DFT results

At the rev-vdW-DF2 level, a sheet of 1T-VS2 (P-3m1) (4 layers) shows an electron work function of 5.73 eV.
According to PBE, the (11-20) face of Ca2NH (P-3m1) (5.3 Å slab) has a specific surface energy of 1.02 J/m².
According to PBE, a neutral Hf vacancy (VHf) (site 1 of 2) in ordered Hf0.75Zr0.25N (Cmmm) (supercell of 32 atoms) has a density of states within about 0.4 eV of the Fermi energy of 0.272 states/eV per atom.
At the PBEsol level, Sn incorporated on the Pt sublattice (SnPt) (site 3 of 4) in Pt2PbO4 (P-1) (sublattice concentration 1/8) shows a density of states within about 0.4 eV of the Fermi energy of 0.218 states/eV per atom.
According to PBE+D3(BJ), ordered Al0.5Ga0.5Sb (P-4m2) has a volume of 29.2 Å³ per atom.
At the HSE06@PBE level, MgSnSSe (R3m) shows a calculated bandgap of 0.72 eV.
At the MACE-MPA-0 (machine-learned potential) level, ordered Mg2Ge0.5Si0.5O4 (P3m1) shows a bulk modulus of 107 GPa.
At the PBEsol level, the (110) face of inverse Heusler Mn2RuSi (4.0 Å slab) shows an average distance from each atom to its closest neighbor of 2.415 Å, a film thickness (nucleus to nucleus) of 2.424 Å and a minimum distance between any two atoms of 2.372 Å.
According to PBEsol, Ge15P (Fmm2) (middle dopant–dopant configuration) has a minimum distance between the two phosphorus atoms of 4.287 Å.
According to SCAN, zinc-blende Sn0.5Ge0.5 has a density of states within about 0.4 eV of the Fermi energy of 0.059 states/eV per atom.
According to PBE, N incorporated on the O sublattice (NO) in La2YAlO6 (R-3) (16.7% N substitution) has a calculated widest gap in the density of states around E_F of 2.735 eV and a calculated energy of the lowest unoccupied state relative to the highest occupied state of 0.273 eV.
At the optB88-vdW level, the (110) face of cubic InN (5.3 Å slab) (remark: doubtful: it includes the strain energy of another functional's geometry) shows a specific surface energy of 1.60 J/m².